Simulation summary

Q: What does MACE-MPA-0 (machine-learned potential) give for Hf3TiCN3 (Amm2)?
A: The compression modulus is 269 GPa.

Q: What does GGA-PBEsol give for ScSbO4 (P21/c)?
A: The compression modulus is 184 GPa.

Task: estimate the GGA-PBEsol result for CsBe4P3 (P4/mmm).
Answer: compression modulus 57 GPa

Q: What does Stillinger-Weber (force field) give for ZnCd2HgS3Se (Pm)?
A: The compression modulus is 67 GPa.

Task: estimate the SevenNet-0 (machine-learned potential) result for Y2Ru2Ga (Immm).
Answer: compression modulus 114 GPa

Q: What does GGA-PBEsol give for CuHg2AlSe2S2 (Fmm2)?
A: The compression modulus is 66 GPa.

Q: What does GGA-PBEsol give for TiMoN (P4/nmm)?
A: The compression modulus is 264 GPa.

Q: What does SG4 give for Sc2AuIn (P4/mmm)?
A: The compression modulus is 92 GPa.

Q: What does Stillinger-Weber (force field) give for CdHg3Te3Se (Cm)?
A: The compression modulus is 45 GPa.

Task: estimate the GGA-PBEsol result for Na2Li4PSb (Pmm2).
Answer: compression modulus 22 GPa

Task: estimate the EAM (force field) result for Pt7Au (Fm-3m).
Answer: compression modulus 267 GPa

Q: What does GGA-PBEsol give for CaIrSn (P4/nmm)?
A: The compression modulus is 72 GPa.

Task: estimate the PET-MAD-S 1.6 (machine-learned potential) result for Sn2Ge2RuP4 (P1).
Answer: compression modulus 96 GPa

Task: estimate the MACE-MPA-0 (machine-learned potential) result for Na2ZnSiSe2S2 (C2).
Answer: compression modulus 29 GPa

Q: What does PET-MAD-S 1.6 (machine-learned potential) give for Li3ScAs2 (P-3m1)?
A: The compression modulus is 58 GPa.

Q: What does HSE06 hybrid DFT give for Ga3AlAs3Sb (Amm2)?
A: The compression modulus is 67 GPa.

Task: estimate the PET-OMat-S (machine-learned potential) result for Hf2MoPd (Fm-3m).
Answer: compression modulus 158 GPa

Q: What does MACE-MPA-0 (machine-learned potential) give for RuNiCuAl3 (Amm2)?
A: The compression modulus is 146 GPa.

Q: What does PET-OMat-S (machine-learned potential) give for LiAgAl2S4 (I-42m)?
A: The compression modulus is 56 GPa.

Q: What does MACE-MPA-0 (machine-learned potential) give for Ca2CoNiIn4 (Amm2)?
A: The compression modulus is 51 GPa.

Task: estimate the GGA-PBEsol result for Y2Pt3PdGa2 (P3m1).
Answer: compression modulus 139 GPa

Q: What does PET-MAD-S 1.6 (machine-learned potential) give for ZrWO4 (Pc)?
A: The compression modulus is 209 GPa.

Task: estimate the PET-MAD-S 1.6 (machine-learned potential) result for MgYZnGa (F-43m).
Answer: compression modulus 61 GPa

Task: estimate the PET-MAD-S 1.6 (machine-learned potential) result for Fr2KInH2F4 (I4/mmm).
Answer: compression modulus 30 GPa